| Compound | Case | Functional | Total net spin on germanium atoms [electrons] | Total net spin on manganese atoms [electrons] | Total net spin on silicon atoms [electrons] |
|---|---|---|---|---|---|
| zinc-blende SiGe | interstitial Mn (Mn_{i}), ordered alloy, charge state +1, S = 2, approximate C3v symmetry | DD-PBE0 on HSE06 geometries | 0.21 | 3.52 | 0.28 |